Relaxed structures from a DFT study of Al on Hf's site near the interface of amorphous HfO2 on amorphous SiO2

They can include metastable forms and reference structures, such as a clean host or a free molecule. Learned potentials proposed many of the starting structures, and made any amorphous part.

A periodic cell (AlHf39O150Si35, charge -1), relaxed in r2SCAN:
225
Lattice="11 0 0 0 11 0 0 0 24.3671" pbc="T T T"
O 3.199 2.292 0.024
O 5.102 10.185 0.042
O 6.927 3.663 0.055
Hf 8.001 7.345 0.125
Si 7.919 2.369 0.175
O 0.608 8.826 0.445
O 1.04 3.282 0.531
Al 3.436 10.461 0.69
O 6.986 1.231 0.932
Hf 4.308 7.619 0.89
O 1.832 0.213 1.01
O 9.223 2.811 1.068
Hf 10.572 4.611 1.132
O 6.218 7.966 1.254
Hf 10.923 10.518 1.315
O 8.975 8.663 1.382
O 8.661 5.812 1.477
Hf 7.271 10.04 1.503
O 4.037 0.788 1.885
Hf 2.316 2.077 1.905
O 9.019 0.108 1.951
O 3.403 9.202 2.074
O 0.65 5.885 2.268
O 4.224 3.355 2.545
O 3.473 6.657 2.463
O 0.189 1.325 2.73
Hf 5.664 1.909 2.662
O 0.261 9.132 2.938
Hf 9.257 1.844 3.045
O 7.382 2.979 2.999
O 5.882 10.733 2.981
O 9.839 4.102 3.205
Hf 7.93 4.947 3.199
Hf 1.713 7.67 3.241
Hf 9.406 8.264 3.347
O 7.585 9.073 3.313
O 1.543 3.424 3.356
Hf 3.789 10.476 3.615
Hf 4.051 5.056 3.665
O 6.017 5.485 3.664
O 2.538 0.97 3.868
O 8.206 0.563 4.347
Hf 0.438 4.98 4.267
O 8.421 6.634 4.319
O 10.988 7.118 4.394
O 5.299 1.622 4.606
O 2.243 5.959 4.582
O 2.763 8.756 4.585
Hf 1.175 1.978 4.922
Hf 6.747 10.032 4.86
O 10.049 2.282 5.104
O 3.92 3.866 5.329
O 9.31 9.084 5.28
O 4.763 10.135 5.303
O 7.693 4.391 5.458
O 6.202 8.12 5.47
O 0.336 0.142 5.627
O 4.516 6.259 5.596
Hf 6.584 6.172 5.703
O 1.312 3.856 5.79
Hf 9.257 0.323 6.036
O 10.236 5.283 5.984
Hf 9.866 7.287 6.168
Hf 4.176 8.323 6.157
Hf 4.486 2.18 6.33
Hf 9.167 3.593 6.541
O 2.464 1.62 6.578
Hf 2.78 5.139 6.568
O 7.359 10.622 6.706
O 8.435 1.814 7.124
O 8.104 6.77 7.055
O 0.488 8.025 7.128
Hf 0.878 10.063 7.169
O 2.816 9.685 7.376
O 4.926 0.546 7.547
O 3.195 6.992 7.476
O 5.962 2.867 7.581
O 9.864 10.291 7.73
O 3.451 3.671 7.934
O 5.127 8.723 7.92
O 0.042 3.031 7.986
O 1.275 5.499 8.022
O 5.867 5.748 8.062
Hf 6.823 0.95 8.203
O 8.848 4.238 8.446
Hf 1.861 2.224 8.463
O 0.933 0.434 8.647
Hf 1.697 7.407 8.792
Hf 7.826 6.011 8.931
Hf 4.062 10.318 8.947
Hf 5.149 3.982 9.218
Hf 10.854 4.613 9.219
O 9.812 6.467 9.293
Hf 4.935 7.342 9.348
O 3.349 1.258 9.489
O 8.471 1.091 9.63
O 0.448 8.922 9.61
O 6.145 10.429 9.593
O 3.217 8.458 9.683
Hf 10.149 10.762 9.699
O 6.972 7.565 9.826
O 3.832 5.757 9.923
O 5.991 2.179 10.044
O 6.915 4.595 10.172
O 1.416 3.525 10.26
O 1.107 6.261 10.5
Hf 8 2.873 10.565
O 9.091 9.256 10.653
O 9.858 3.682 10.878
Hf 10.429 7.652 10.907
O 4.023 3.622 10.999
Hf 7.089 9.34 10.991
O 10.877 0.894 11.1
O 3.916 10.566 11.243
O 5.159 8.312 11.3
Hf 4.212 1.655 11.365
Hf 2.618 5.047 11.43
Hf 0.297 2.606 11.867
O 8.993 6.644 11.951
Si 4.199 9.289 12.19
O 7.353 10.867 12.19
O 2.39 1.888 12.325
O 7.864 2.412 12.434
O 0.375 7.904 12.589
O 5.431 1.556 12.893
Si 6.992 1.178 13.05
O 1.025 4.347 12.968
O 3.502 5.901 12.987
O 7.276 8.225 13.02
O 2.936 8.685 12.996
Si 8.411 7.077 13.368
O 5.209 9.745 13.41
Si 1.862 1.438 13.825
O 0.33 1.906 13.755
O 1.998 10.866 13.984
Si 0.077 7.623 14.139
O 7.718 5.897 14.223
Si 6.159 8.688 14.168
O 9.638 4.177 14.288
O 9.477 7.828 14.341
Si 0.242 4.572 14.42
Si 4.322 6.05 14.363
O 5.355 7.321 14.425
Si 2.324 9.354 14.355
O 7.381 0.942 14.602
O 5.079 4.628 14.608
O 0.438 6.153 14.659
O 2.796 2.199 14.882
O 0.998 8.664 14.948
Si 8.416 4.789 15.188
O 7.012 9.415 15.338
O 3.42 9.318 15.539
O 3.44 6.296 15.72
O 7.223 3.849 15.799
O 0.702 3.888 15.811
Si 7.622 10.891 15.783
Si 5.598 3.938 15.986
O 4.934 2.481 16.286
O 9.178 10.97 16.252
Si 3.379 2.03 16.378
O 9.173 5.476 16.441
O 3.06 0.537 16.873
O 0.277 1.465 16.892
Si 3.343 9.967 17.016
O 6.824 0.327 17.116
Si 0.874 2.979 17.133
O 5.032 4.855 17.22
Si 4.141 6.225 17.19
O 2.481 2.947 17.373
Si 9.949 0.719 17.478
O 5.223 7.396 17.468
O 4.75 9.881 17.708
O 2.327 9.107 17.927
Si 8.905 5.807 17.995
O 7.522 6.564 18.116
O 9.105 1.905 18.23
Si 6.135 10.408 18.235
O 3.006 6.497 18.311
O 0.14 3.53 18.478
O 6.987 9.062 18.539
O 10.089 6.732 18.558
Si 6.388 7.558 18.583
O 10.242 10.628 18.634
O 8.713 4.441 18.821
Si 2.557 7.914 19.014
Si 9.663 3.177 19.084
O 5.862 0.253 19.562
O 1.19 7.66 19.764
Si 10.641 7.339 19.949
O 5.902 7.173 20.083
O 3.645 8.42 20.112
Si 9.794 10.32 20.172
O 9.911 8.722 20.372
O 8.258 10.723 20.476
O 9.61 2.919 20.691
Si 6.889 0.516 20.768
O 7.134 2.1 20.808
O 10.694 0.228 21.15
O 10.454 6.231 21.114
Si 4.677 7.604 21.064
Si 8.287 2.869 21.635
O 3.873 6.323 21.619
O 7.72 4.331 22.001
O 6.184 0.026 22.13
O 5.276 8.534 22.265
Si 0.447 0.389 22.581
O 1.228 1.837 22.595
O 5.103 4.27 22.63
O 1.47 10.105 22.58
O 2.463 4.252 22.72
Si 10.658 6.594 22.692
O 1.094 7.395 22.732
Si 3.786 5.21 22.811
O 8.47 2.052 23.037
Si 6.591 4.629 23.14
Si 5.963 9.762 23.09
O 9.41 7.484 23.153
Si 1.992 2.92 23.548
Si 1.51 8.759 23.501
O 6.708 6.159 23.556
O 10.661 5.309 23.68
O 7.371 9.345 23.801
O 10.492 0.244 23.862
O 3.063 8.804 24.026
O 3.868 6.019 24.203

A periodic cell (AlHf39O150Si35, charge +3), relaxed in r2SCAN:
225
Lattice="11 0 0 0 11 0 0 0 24.3671" pbc="T T T"
O 6.929 3.647 0.015
Si 7.942 2.377 0.141
Hf 7.771 7.382 0.145
Al 3.329 0.368 0.161
O 0.676 8.871 0.519
O 1.117 3.392 0.618
O 7.001 1.243 0.926
O 9.243 2.847 1.043
Hf 4.13 7.463 0.956
O 1.796 0.343 1.136
Hf 10.476 4.712 1.095
O 6.032 7.957 1.259
O 8.572 5.825 1.408
O 8.879 8.655 1.396
Hf 10.954 10.585 1.415
Hf 7.325 10.158 1.535
O 3.985 0.907 1.829
O 9.06 0.173 1.966
Hf 2.237 2.181 2.083
O 3.111 8.945 2.155
O 0.537 5.868 2.35
O 3.273 6.48 2.53
O 4.106 3.332 2.595
Hf 5.635 1.94 2.681
O 0.192 1.409 2.783
O 7.343 3.012 2.938
O 0.197 9.162 2.948
O 5.782 10.777 2.879
Hf 9.237 1.935 3.068
Hf 7.815 4.985 3.123
O 9.747 4.135 3.192
Hf 1.695 7.702 3.298
Hf 9.336 8.294 3.383
O 7.558 9.207 3.359
Hf 3.683 10.414 3.363
O 5.918 5.512 3.607
O 1.529 3.438 3.655
Hf 3.973 5.029 3.747
O 2.515 0.958 3.867
O 8.293 6.676 4.24
O 8.171 0.642 4.337
Hf 0.314 5.023 4.271
O 10.908 7.146 4.423
O 5.441 1.65 4.646
O 2.627 8.7 4.714
O 2.142 5.85 4.776
Hf 6.6 10.197 4.835
Hf 1.159 1.862 5.032
O 10.044 2.329 5.092
O 4.587 10.192 5.146
O 9.309 9.09 5.311
O 3.832 3.841 5.409
O 7.563 4.435 5.389
O 6.132 8.251 5.443
O 0.297 0.098 5.644
O 4.5 6.306 5.597
Hf 6.584 6.298 5.629
O 10.158 5.293 5.943
Hf 9.214 0.292 6.04
O 1.167 3.735 6.202
Hf 9.899 7.348 6.225
Hf 4.141 8.409 6.167
Hf 4.532 2.162 6.34
Hf 9.016 3.622 6.43
O 2.508 1.561 6.605
Hf 2.878 5.229 6.675
O 7.306 10.672 6.672
O 8.088 6.796 7.014
O 0.524 8.078 7.142
O 8.491 1.816 7.154
Hf 0.861 10.116 7.262
O 0.345 3.282 7.357
O 2.787 9.681 7.504
O 4.939 0.542 7.567
O 6 2.856 7.604
O 3.311 7.023 7.576
O 9.827 10.281 7.751
O 5.149 8.763 7.93
O 3.502 3.673 7.986
O 1.301 5.606 7.973
O 5.888 5.742 8.088
Hf 6.845 0.975 8.246
O 9.025 4.275 8.344
O 0.785 0.636 8.634
Hf 2.038 2.202 8.551
Hf 1.747 7.509 8.815
Hf 7.854 6.018 8.901
Hf 4.147 10.286 9.027
Hf 10.898 4.749 9.164
O 9.856 6.531 9.241
Hf 5.192 3.991 9.276
Hf 4.981 7.327 9.348
O 3.396 1.213 9.528
O 8.488 1.131 9.648
O 0.499 9.012 9.593
O 6.213 10.431 9.598
Hf 10.11 10.802 9.742
O 7.024 7.564 9.794
O 3.272 8.461 9.752
O 3.914 5.739 9.963
O 6.011 2.182 10.094
O 1.373 3.481 10.102
O 7.014 4.574 10.137
O 1.121 6.257 10.449
Hf 8.037 2.865 10.652
O 9.12 9.258 10.671
O 9.903 3.691 10.789
Hf 10.468 7.692 10.92
O 3.999 3.592 11.011
Hf 7.124 9.319 11.038
O 10.852 0.866 11.176
O 5.215 8.299 11.296
O 4.011 10.566 11.278
Hf 4.281 1.643 11.462
Hf 2.661 5.066 11.468
Hf 0.321 2.605 11.844
O 9.053 6.635 11.895
Si 4.266 9.268 12.22
O 7.391 10.9 12.155
O 2.402 1.854 12.306
O 7.928 2.423 12.512
O 0.436 7.896 12.578
O 1.091 4.338 12.907
O 5.501 1.571 12.967
O 3.546 5.917 12.973
O 7.342 8.199 13.001
O 2.997 8.68 13.013
Si 7.065 1.163 13.105
Si 8.467 7.03 13.332
O 5.303 9.716 13.415
O 0.357 1.944 13.74
Si 1.87 1.401 13.818
O 1.939 10.823 13.946
O 7.754 5.833 14.136
Si 0.136 7.588 14.134
O 9.702 4.163 14.225
Si 6.236 8.64 14.178
O 9.532 7.759 14.315
Si 0.302 4.542 14.388
Si 4.373 6.029 14.359
O 5.418 7.284 14.412
Si 2.352 9.343 14.366
O 7.498 0.854 14.62
O 5.099 4.59 14.566
O 0.525 6.115 14.616
O 2.842 2.099 14.876
O 1.047 8.617 14.961
Si 8.45 4.737 15.12
O 7.105 9.329 15.348
O 3.456 9.355 15.54
O 7.262 3.782 15.708
O 3.487 6.278 15.708
O 0.758 3.856 15.771
Si 7.709 10.801 15.807
Si 5.646 3.89 15.933
O 4.987 2.44 16.248
O 9.252 10.861 16.309
Si 3.438 1.989 16.38
O 9.16 5.436 16.391
O 0.345 1.435 16.841
O 3.155 0.517 16.957
Si 3.381 9.935 17.047
O 6.85 0.237 17.097
Si 0.932 2.951 17.099
O 5.099 4.816 17.175
Si 4.198 6.178 17.169
O 2.538 2.938 17.337
O 5.303 7.34 17.437
Si 10.053 0.667 17.476
O 4.783 9.779 17.764
O 2.346 9.059 17.923
Si 8.921 5.715 17.958
O 9.175 1.827 18.221
O 7.554 6.482 18.179
Si 6.189 10.333 18.242
O 3.085 6.467 18.307
O 0.191 3.489 18.443
O 10.135 6.611 18.505
Si 6.428 7.496 18.608
O 7.04 8.995 18.577
O 10.438 10.642 18.671
O 8.741 4.345 18.777
Si 2.566 7.861 19.002
Si 9.724 3.112 19.055
O 5.973 0.213 19.552
O 1.198 7.546 19.738
Si 10.635 7.271 19.879
O 5.855 7.108 20.074
O 3.603 8.368 20.146
O 9.881 8.653 20.241
Si 9.917 10.262 20.161
O 8.434 10.803 20.495
Si 7.011 0.528 20.728
O 9.701 2.872 20.675
O 7.207 2.12 20.768
O 10.383 6.241 21.121
Si 4.666 7.578 21.079
O 10.947 10.923 21.232
Si 8.367 2.861 21.602
O 3.893 6.327 21.746
O 7.805 4.326 21.994
O 6.306 0.063 22.095
O 5.307 8.57 22.195
O 5.137 4.182 22.539
O 0.686 7.875 22.579
Si 0.511 0.383 22.66
O 1.021 1.938 22.658
Si 10.465 6.771 22.651
O 2.479 4.243 22.751
Si 3.854 5.137 22.848
O 8.533 2.046 23.023
Si 5.803 9.867 23.024
O 1.844 10.383 22.996
Si 6.61 4.582 23.068
O 9.116 7.525 23.077
O 6.657 6.123 23.489
Si 1.572 8.815 23.547
Si 1.906 2.967 23.553
O 10.703 5.577 23.733
O 10.496 0.108 23.879
O 3 8.198 23.863
O 7.111 9.444 23.947
O 4.667 10.402 24.034
O 3.117 2.111 24.221
O 4.005 5.735 24.346

A periodic cell (AlHf39O150Si35, net moment 1 μB), relaxed in r2SCAN:
225
Lattice="11 0 0 0 11 0 0 0 24.3671" pbc="T T T"
O 6.974 3.636 0.046
O 4.034 5.704 0.006
Al 3.333 0.308 0.159
Si 7.988 2.366 0.174
Hf 7.835 7.391 0.161
O 1.163 3.379 0.603
O 0.817 8.812 0.617
Hf 4.202 7.472 0.928
O 7.052 1.231 0.951
O 9.288 2.833 1.071
Hf 10.534 4.718 1.121
O 1.821 0.335 1.183
O 6.092 8.001 1.265
O 8.931 8.665 1.411
Hf 10.997 10.503 1.403
O 8.623 5.827 1.464
Hf 7.357 10.121 1.547
O 4.034 0.892 1.821
O 9.108 0.143 1.989
Hf 2.305 2.175 2.063
O 3.188 8.951 2.143
O 0.591 5.892 2.333
O 3.337 6.493 2.5
O 4.167 3.331 2.575
Hf 5.675 1.925 2.705
O 0.229 1.42 2.853
O 5.819 10.767 2.903
O 7.385 3.006 2.969
O 0.197 9.175 3.016
Hf 9.263 1.9 3.078
O 9.81 4.131 3.223
Hf 7.884 4.973 3.188
Hf 1.716 7.712 3.233
Hf 9.364 8.292 3.393
O 7.565 9.16 3.369
Hf 3.714 10.41 3.368
O 1.583 3.477 3.548
Hf 4.003 5.041 3.723
O 5.971 5.484 3.652
O 2.571 0.983 3.871
O 8.17 0.612 4.339
Hf 0.364 5.04 4.304
O 8.341 6.663 4.313
O 10.917 7.127 4.425
O 5.427 1.66 4.658
O 2.19 5.928 4.701
O 2.637 8.719 4.675
Hf 6.627 10.134 4.849
Hf 1.138 1.877 4.962
O 10.032 2.292 5.128
O 4.623 10.16 5.143
O 9.309 9.088 5.33
O 3.86 3.847 5.383
O 7.648 4.417 5.45
O 6.145 8.197 5.462
O 0.297 0.102 5.622
O 4.503 6.282 5.601
Hf 6.581 6.244 5.677
O 1.278 3.817 5.871
Hf 9.211 0.29 6.04
O 10.21 5.28 6.014
Hf 4.13 8.382 6.148
Hf 9.87 7.318 6.217
Hf 4.487 2.155 6.343
Hf 9.096 3.59 6.53
O 2.453 1.584 6.59
Hf 2.838 5.199 6.633
O 7.311 10.636 6.687
O 8.431 1.798 7.143
O 8.081 6.784 7.052
O 0.501 8.033 7.15
Hf 0.864 10.068 7.197
O 2.796 9.687 7.426
O 4.916 0.524 7.543
O 3.252 7.012 7.536
O 5.954 2.851 7.598
O 9.84 10.28 7.741
O 0.117 3.117 7.81
O 5.12 8.746 7.92
O 3.452 3.657 7.962
O 1.294 5.535 8.001
O 5.861 5.736 8.073
Hf 6.809 0.953 8.227
O 8.871 4.226 8.444
Hf 1.898 2.213 8.494
O 0.875 0.481 8.647
Hf 1.71 7.435 8.817
Hf 7.821 6.004 8.928
Hf 4.078 10.304 8.984
Hf 5.151 3.977 9.246
Hf 10.862 4.637 9.192
O 9.82 6.473 9.26
Hf 4.936 7.336 9.329
O 3.356 1.24 9.508
O 8.472 1.096 9.636
O 0.457 8.937 9.612
O 6.153 10.429 9.602
O 3.225 8.461 9.717
Hf 10.124 10.758 9.717
O 6.977 7.559 9.808
O 3.846 5.744 9.934
O 5.997 2.171 10.06
O 1.406 3.499 10.213
O 6.931 4.586 10.176
O 1.099 6.243 10.48
Hf 8.014 2.869 10.585
O 9.088 9.23 10.65
O 9.884 3.666 10.838
Hf 10.435 7.647 10.911
O 4.018 3.601 11.014
Hf 7.089 9.32 11.006
O 10.867 0.868 11.122
O 5.171 8.296 11.294
O 3.941 10.555 11.27
Hf 4.241 1.637 11.404
Hf 2.626 5.035 11.44
Hf 0.309 2.583 11.867
O 9.028 6.608 11.942
Si 4.225 9.268 12.209
O 7.388 10.864 12.166
O 2.399 1.861 12.325
O 7.901 2.404 12.45
O 0.399 7.919 12.576
O 5.477 1.54 12.916
O 1.048 4.332 12.938
O 3.511 5.889 12.974
O 7.306 8.19 12.998
O 2.978 8.665 13.034
Si 7.043 1.155 13.062
Si 8.444 7.047 13.361
O 5.263 9.72 13.407
Si 1.874 1.409 13.832
O 0.346 1.889 13.751
O 2.018 10.838 13.996
Si 0.109 7.62 14.128
O 7.746 5.872 14.213
Si 6.199 8.645 14.163
O 9.666 4.157 14.256
O 9.507 7.812 14.325
Si 0.265 4.561 14.397
Si 4.339 6.025 14.352
O 5.381 7.287 14.402
Si 2.368 9.338 14.395
O 7.478 0.877 14.592
O 5.082 4.595 14.58
O 0.466 6.14 14.62
O 2.815 2.164 14.884
O 1.035 8.636 14.961
Si 8.433 4.744 15.165
O 7.072 9.349 15.326
O 3.465 9.313 15.582
O 7.234 3.797 15.745
O 3.46 6.28 15.705
O 0.739 3.884 15.781
Si 7.672 10.825 15.784
Si 5.613 3.907 15.959
O 4.95 2.456 16.278
O 9.207 10.884 16.325
Si 3.398 2.002 16.384
O 9.175 5.399 16.439
O 0.291 1.464 16.845
O 3.083 0.514 16.899
O 6.796 0.261 17.058
Si 0.894 2.973 17.103
Si 3.365 9.944 17.072
O 5.072 4.843 17.187
Si 4.174 6.209 17.171
O 2.497 2.933 17.363
O 5.248 7.393 17.434
Si 10.012 0.688 17.494
O 2.334 9.061 17.945
O 4.731 9.877 17.857
Si 8.893 5.731 17.992
O 7.527 6.516 18.113
O 9.137 1.853 18.242
Si 6.176 10.376 18.242
O 3.046 6.456 18.303
O 0.148 3.521 18.441
O 7.017 9.023 18.546
O 10.102 6.62 18.551
Si 6.398 7.522 18.574
O 10.425 10.671 18.684
O 8.696 4.37 18.83
Si 2.56 7.852 19.019
Si 9.692 3.138 19.076
O 6.049 0.276 19.546
O 1.184 7.557 19.737
Si 10.63 7.274 19.922
O 5.869 7.112 20.05
O 3.604 8.345 20.162
Si 9.954 10.273 20.191
O 9.882 8.668 20.259
O 8.485 10.841 20.544
O 9.723 2.888 20.691
Si 7.056 0.559 20.755
O 7.24 2.153 20.804
Si 4.698 7.58 21.084
O 10.393 6.254 21.16
O 0.021 10.902 21.242
Si 8.403 2.882 21.645
O 3.957 6.315 21.764
O 7.857 4.346 22.044
O 6.322 0.085 22.095
O 5.376 8.587 22.163
O 1.068 1.912 22.65
O 5.195 4.179 22.559
O 0.789 7.84 22.593
Si 0.559 0.351 22.695
O 2.542 4.211 22.741
Si 10.524 6.8 22.69
Si 3.905 5.13 22.878
O 8.575 2.049 23.048
Si 5.86 9.87 23.031
Si 6.655 4.593 23.118
O 9.186 7.551 23.132
O 1.903 10.37 23.062
Si 1.951 2.942 23.547
O 6.686 6.121 23.556
Si 1.639 8.762 23.608
O 10.742 5.576 23.757
O 3.111 8.205 23.83
O 10.536 0.084 23.891
O 7.181 9.462 23.929
O 4.723 10.405 24.035
O 3.148 2.068 24.214

A periodic cell (AlHf39O150Si35, charge +1), relaxed in r2SCAN:
225
Lattice="11 0 0 0 11 0 0 0 24.3671" pbc="T T T"
O 6.934 3.661 0.026
O 4.025 5.64 0.014
Hf 7.802 7.411 0.125
Al 3.297 0.303 0.17
Si 7.933 2.382 0.15
O 1.121 3.386 0.604
O 0.928 8.738 0.829
O 6.98 1.255 0.926
Hf 4.229 7.398 0.945
O 9.239 2.854 1.045
Hf 10.48 4.711 1.082
O 1.78 0.341 1.203
O 6.098 7.995 1.288
O 8.59 5.834 1.403
O 8.898 8.693 1.399
Hf 10.932 10.573 1.438
Hf 7.296 10.139 1.522
O 3.981 0.913 1.83
O 9.033 0.196 1.954
Hf 2.247 2.183 2.076
O 3.25 8.981 2.06
O 0.555 5.931 2.293
O 3.252 6.497 2.512
O 4.107 3.341 2.608
Hf 5.625 1.939 2.673
O 0.172 1.418 2.791
O 7.334 3.029 2.931
Hf 1.605 7.871 2.943
O 5.765 10.784 2.884
Hf 9.223 1.938 3.058
Hf 7.817 4.996 3.104
O 0.088 9.311 3.063
O 9.757 4.161 3.187
Hf 9.288 8.338 3.381
O 7.525 9.236 3.375
Hf 3.671 10.408 3.363
O 1.516 3.458 3.631
O 5.912 5.527 3.59
Hf 3.946 5.056 3.748
O 2.518 0.985 3.873
Hf 0.342 5.1 4.229
O 8.277 6.694 4.236
O 8.149 0.655 4.337
O 10.91 7.182 4.356
O 2.621 8.7 4.516
O 5.458 1.632 4.65
O 2.154 5.771 4.841
Hf 6.561 10.226 4.837
Hf 1.142 1.879 5.007
O 10.023 2.321 5.085
O 4.547 10.209 5.164
O 9.276 9.102 5.335
O 3.86 3.831 5.414
O 7.561 4.447 5.377
O 6.083 8.262 5.406
O 0.28 0.115 5.638
O 4.495 6.3 5.581
Hf 6.572 6.321 5.59
O 10.171 5.302 5.9
Hf 9.196 0.304 6.026
Hf 4.069 8.398 6.092
O 1.157 3.715 6.223
Hf 9.894 7.351 6.168
Hf 4.521 2.145 6.325
Hf 9.022 3.631 6.398
O 2.494 1.55 6.6
Hf 2.87 5.203 6.677
O 7.293 10.683 6.671
O 8.085 6.793 6.993
O 8.475 1.834 7.144
O 0.493 8.07 7.134
Hf 0.83 10.114 7.24
O 0.328 3.26 7.371
O 3.272 7.019 7.541
O 2.756 9.664 7.457
O 4.927 0.536 7.565
O 5.986 2.849 7.602
O 9.808 10.293 7.749
O 5.114 8.74 7.876
O 3.492 3.644 8
O 1.284 5.588 7.987
O 5.866 5.729 8.083
Hf 6.833 0.969 8.229
O 9.026 4.283 8.316
Hf 2.026 2.184 8.536
O 0.783 0.609 8.635
Hf 1.728 7.499 8.796
Hf 7.843 6.007 8.868
Hf 4.138 10.269 8.98
Hf 10.883 4.735 9.167
Hf 5.183 3.978 9.262
O 9.83 6.505 9.281
Hf 4.967 7.325 9.299
O 3.374 1.191 9.527
O 8.473 1.116 9.638
O 0.477 8.995 9.593
O 6.196 10.408 9.579
O 3.255 8.451 9.727
Hf 10.097 10.78 9.732
O 7.012 7.551 9.773
O 3.897 5.734 9.945
O 5.996 2.17 10.095
O 1.368 3.472 10.105
O 7.018 4.556 10.115
O 1.113 6.256 10.457
Hf 8.025 2.845 10.645
O 9.102 9.234 10.663
O 9.891 3.664 10.783
Hf 10.463 7.68 10.929
O 3.996 3.582 11.008
Hf 7.104 9.307 11.018
O 10.83 0.855 11.163
O 5.204 8.277 11.28
O 4.005 10.547 11.265
Hf 4.273 1.624 11.441
Hf 2.654 5.055 11.45
Hf 0.319 2.584 11.841
O 9.081 6.619 11.948
O 7.392 10.889 12.133
Si 4.266 9.253 12.205
O 2.396 1.841 12.296
O 7.907 2.414 12.508
O 0.436 7.94 12.581
O 1.07 4.333 12.897
O 5.49 1.539 12.956
O 3.535 5.9 12.966
O 7.347 8.191 13
O 3.01 8.67 13.023
Si 7.057 1.141 13.091
Si 8.484 7.046 13.368
O 5.312 9.706 13.393
O 0.353 1.918 13.729
Si 1.872 1.402 13.816
O 1.99 10.828 13.97
Si 0.148 7.614 14.134
O 9.684 4.163 14.234
O 7.769 5.87 14.2
Si 6.235 8.631 14.17
O 9.546 7.805 14.335
Si 0.286 4.548 14.377
Si 4.362 6.023 14.354
O 5.41 7.277 14.392
Si 2.392 9.342 14.385
O 7.51 0.831 14.602
O 5.094 4.587 14.565
O 0.507 6.125 14.59
O 2.831 2.143 14.858
O 1.081 8.616 14.971
Si 8.451 4.739 15.154
O 7.105 9.317 15.341
O 3.504 9.34 15.553
O 7.248 3.79 15.723
O 3.479 6.283 15.698
O 0.753 3.872 15.761
Si 7.71 10.79 15.804
Si 5.627 3.897 15.945
O 4.966 2.443 16.252
O 9.246 10.857 16.334
Si 3.412 1.995 16.365
O 9.185 5.398 16.43
O 0.313 1.458 16.837
O 3.093 0.514 16.892
O 6.836 0.234 17.073
Si 0.911 2.968 17.092
Si 3.388 9.946 17.055
O 5.079 4.83 17.172
Si 4.178 6.194 17.173
O 2.516 2.937 17.336
Si 10.042 0.677 17.5
O 5.249 7.375 17.458
O 4.75 9.875 17.842
O 2.354 9.047 17.908
Si 8.904 5.722 17.987
O 7.536 6.503 18.125
O 9.161 1.84 18.241
O 3.032 6.439 18.289
Si 6.194 10.357 18.251
O 0.165 3.515 18.431
O 10.118 6.606 18.545
Si 6.401 7.497 18.598
O 7.017 8.999 18.577
O 10.458 10.672 18.699
O 8.71 4.357 18.817
Si 2.565 7.848 18.994
Si 9.71 3.131 19.07
O 6.064 0.266 19.548
O 1.188 7.595 19.73
Si 10.639 7.283 19.906
O 5.869 7.079 20.074
O 3.615 8.332 20.133
O 9.864 8.661 20.247
Si 9.968 10.264 20.197
O 8.512 10.861 20.561
O 9.728 2.895 20.692
Si 7.069 0.564 20.752
O 7.24 2.161 20.788
Si 4.683 7.568 21.082
O 10.436 6.274 21.159
O 0.061 10.844 21.257
Si 8.397 2.893 21.631
O 3.922 6.321 21.78
O 7.849 4.359 22.035
O 6.325 0.094 22.09
O 5.34 8.6 22.153
O 5.177 4.181 22.515
Si 0.558 0.288 22.72
O 1.036 1.86 22.696
O 2.511 4.188 22.733
Si 10.501 6.812 22.688
O 0.741 7.88 22.718
Si 3.878 5.108 22.866
O 8.548 2.057 23.04
Si 5.825 9.885 23.012
Si 6.628 4.61 23.085
O 9.15 7.551 23.099
O 1.905 10.329 23.169
O 6.641 6.141 23.531
Si 1.919 2.929 23.553
O 10.706 5.57 23.736
Si 1.657 8.724 23.73
O 3.123 8.135 23.863
O 7.141 9.461 23.918
O 10.511 10.964 23.885
O 4.702 10.432 24.026
O 3.113 2.07 24.236
